DFT results

We ran r2SCAN+D3(BJ)-ATM on a hexagonal ScZrIn(10-10) slab (P63/mmc, hexagonal) (film 17.3 angstroms in thickness) (remark: doubtful: the cells may differ in a second way, such as a distortion that only some of them made, so their differences needn't come from the stated change) and found that its D(E) averaged from about 0.2 eV below to about 0.2 eV above EF is 1.027 states/eV per atom. We ran AM05 on a (11-20)-oriented surface of hexagonal indium bismuthide (InBi) (P-6m2, hexagonal) (film 12.0 angstroms in thickness) and found that its D(E) averaged from about 0.2 eV below to about 0.2 eV above EF is 0.615 states/eV per atom. We ran HSE06 on a thin (100)-oriented layer of WRh2Co (thickness ≈ 8 Å, indexed as {0001} in the underlying hexagonal cell, Cu substituted for the outermost Co) (remark: doubtful: a missing or small moment may come from starting with too little spin, or none) and found that its D(E) averaged from about 0.2 eV below to about 0.2 eV above EF is 0.403 states/eV per atom. When the (010) surface of LaRuSi2 (P21/m) (6.1 Å film) is calculated with rev-vdW-DF2, the D(E) averaged from about 0.2 eV below to about 0.2 eV above EF is 0.586 states/eV per atom. We ran HSEsol on a tetragonal Ni2AuCu(110) slab (P4mm, tetragonal) (film 5.7 angstroms in thickness) and found that its D(E) averaged from about 0.2 eV below to about 0.2 eV above EF is 0.249 states/eV per atom, its DOS spin polarization near EF is -1.00 % and its largest on-site spin moment is 1.016 μB. We ran PBEsol on a tetragonal BaIn2Ga2(100) slab (I4/mmm, tetragonal) (film 9.5 angstroms in thickness) and found that its D(E) averaged from about 0.2 eV below to about 0.2 eV above EF is 0.548 states/eV per atom. We ran PBEsol on an orthorhombic CrCo(001) slab (Pmma, orthorhombic) (film 4.3 angstroms in thickness) and found that its D(E) averaged from about 0.2 eV below to about 0.2 eV above EF is 1.585 states/eV per atom. We ran TM on a tetragonal PdAuAl4(101) slab (P4/mmm, tetragonal) (film 3.4 angstroms in thickness) (remark: doubtful) and found that its D(E) averaged from about 0.2 eV below to about 0.2 eV above EF is 0.401 states/eV per atom. We ran TM on a L21 TiMn2Al(110) slab (film 4.2 angstroms in thickness) (remark: doubtful) and found that its D(E) averaged from about 0.2 eV below to about 0.2 eV above EF is 1.006 states/eV per atom, its DOS spin polarization near EF is -49.75 % and its largest on-site spin moment is 2.846 μB. When a hexagonal Sc6PdSi2(10-10) slab (P-62m, hexagonal) (film 6.3 angstroms in thickness) is calculated with PBEsol, the D(E) averaged from about 0.2 eV below to about 0.2 eV above EF is 1.243 states/eV per atom. We ran rVV10 on a hexagonal CoAl3(0001) slab (P63/mmc, hexagonal) (film 3.7 angstroms in thickness) and found that its D(E) averaged from about 0.2 eV below to about 0.2 eV above EF is 0.839 states/eV per atom, its DOS spin polarization near EF is 56.06 % and its largest on-site spin moment is 0.454 μB. We ran HISS on the (110) surface of Ti3Mo2Pt (P4/mmm) (8.9 Å film) and found that its D(E) averaged from about 0.2 eV below to about 0.2 eV above EF is 0.704 states/eV per atom.